{"formula": "(11-20) CdPbSTe surface", "sg": "No. 160", "case": "film thickness 8.4 Å", "xc": "r²SCAN", "calculated direct band gap [eV]": 1.937}
{"formula": "(11-20) ordered In0.5Al0.5As surface", "sg": "No. 156", "case": "film thickness 8.3 Å", "xc": "HSE", "E_vac − E_CBM [eV]": 3.58}
{"formula": "Zn2AlGa2RuSc3", "sg": "No. 38", "xc": "PET-MAD-S 1.6 (machine-learned potential)", "VRH shear modulus G [GPa]": 46.96, "VRH Young's modulus [GPa]": 118.7, "frequency of the highest optical mode at Γ in the computed cell [cm^-1]": 324.1, "E_mix (ref. Sc3RuGa2Al3 and Sc3RuGa2Zn3, both P-62m) [meV atom⁻¹]": -6.616, "Hill-averaged Poisson ratio": 0.264, "aggregate compressional wave velocity VP [km/s]": 5.066}
{"formula": "monoclinic nickel tungstate", "case": "tungsten-site antimony (SbW), 25% Sb substitution", "xc": "r²SCAN+rVV10", "remark": "not the ground state", "total magnetic moment per cell [μB]": 7, "highest spin moment of any atom [μB]": 1.647}
{"formula": "Au4Pd4Hf", "sg": "No. 139", "xc": "GGA-PBEsol", "heat of formation [eV/atom]": -0.45}
{"formula": "Ca2MnTaO6", "sg": "P21/m", "case": "neutral Ca vacancy (site 2 of 2), 40-atom cell", "xc": "GGA-PBEsol", "N(E) within ~0.4 eV of EF [states/eV per atom]": 0.144, "spin polarization near EF [%]": 71.17, "total magnetic moment per cell [μB]": 14, "highest spin moment of any atom [μB]": 2.985}
{"formula": "BaScAu", "sg": "P4/nmm", "case": "Lu substituting for Sc, 1 in 8", "xc": "GGA-PBEsol", "energy of substitution [eV]": -0.02}
{"formula": "GaO", "sg": "Imm2", "case": "(110) surface, 8.6 Å film", "xc": "r²SCAN", "average nearest-neighbor distance [Å]": 1.855, "z_max − z_min of the slab's atomic positions [Å]": 7.545, "shortest interatomic contact [Å]": 1.807}
{"formula": "Al3Cu2PdZr3", "sg": "No. 157", "case": "neutral zirconium on the aluminum site (ZrAl), pure-element reservoirs, 27-atom supercell", "xc": "r²SCAN", "E_f [eV]": 2.20}
{"formula": "Co6Hf2B", "sg": "No. 225", "xc": "GGA-PBEsol", "net spin moment [μB/atom]": 0.22}
{"formula": "(10-10) Al3MnSc3Si2 surface", "sg": "No. 189", "case": "film thickness 11.4 Å", "xc": "GGA-PBEsol", "remark": "not the ground state", "surface energy γ [J/m2]": 1.71}
{"formula": "(11-20) AuNiPd2 surface", "sg": "No. 166", "case": "film thickness 6.9 Å", "xc": "r²SCAN", "surface energy γ [J/m2]": 1.64}
{"formula": "AlGa3InN5", "sg": "No. 44", "xc": "r²SCAN+rVV10", "calculated largest spacing between adjacent energy levels near the Fermi level [eV]": 1.694, "calculated E_LUMO − E_HOMO [eV]": 1.694}
{"formula": "In3Pd2", "sg": "No. 164", "case": "indium-site lithium (LiIn) (6-fold site), 1 out of 18", "xc": "GGA-PBEsol", "remark": "doubtful", "energy of substitution [eV]": -0.16}
{"formula": "MgHf4Zr5", "sg": "P4/mmm", "case": "(110) surface, 8.9 Å film", "xc": "GGA-PBEsol", "N(E) within ~0.2 eV of EF [states/eV per atom]": 1.453}
{"formula": "copper germanium sulfide (Cu2GeS3)", "sg": "No. 44", "case": "copper-site bismuth (BiCu), 1 out of 10", "xc": "HSE", "N(E) within ~0.4 eV of EF [states/eV per atom]": 0.024}
{"formula": "(1 0 0) GaPd2Sc2 surface", "sg": "No. 71", "case": "film thickness 4.3 Å", "xc": "r²SCAN", "work function φ [eV]": 4.09}
{"formula": "Al2CuHf", "sg": "No. 123", "case": "neutral copper on the hafnium site (CuHf), 32 atoms per supercell", "xc": "GGA-PBEsol", "N(E) within ~0.4 eV of EF [states/eV per atom]": 0.385}
{"formula": "Ni2LaSi2", "sg": "No. 129", "xc": "GGA-PBEsol", "N(E) within ~0.2 eV of EF [states/eV per atom]": 0.654}
{"formula": "chalcopyrite silver gallium selenide", "case": "gallium-site zinc (ZnGa), 1 out of 10", "expt.": "undoped AgGaSe2 (I-42d): band gap = 1.83 eV (direct)", "xc": "GGA-PBEsol", "calculated largest spacing between adjacent energy levels near the Fermi level [eV]": 0.268, "calculated E_LUMO − E_HOMO [eV]": 0.000}
{"formula": "(10-10) GaPdU surface", "sg": "No. 189", "case": "film thickness 5.9 Å", "xc": "DFT-LDA", "net spin moment [μB/atom]": 0.90}
{"formula": "TiZrSe3Te", "sg": "No. 6", "case": "tellurium-site arsenic (AsTe) (next to 2 Ti and 1 Zr), 1 out of 4", "xc": "optB88-vdW", "N(E) within ~0.4 eV of EF [states/eV per atom]": 0.333}
{"formula": "Zn2HgMgSe4", "sg": "No. 8", "case": "mercury-site gallium (GaHg), 1 out of 4", "xc": "GGA-PBEsol", "energy of substitution [eV]": 0.05}
{"formula": "Ga3In5P4As4", "sg": "No. 156", "xc": "r²SCAN", "remark": "doubtful: the cell may not be fully relaxed", "cell length a [Å]": 4.123, "unit-cell edge length c [Å]": 27.19}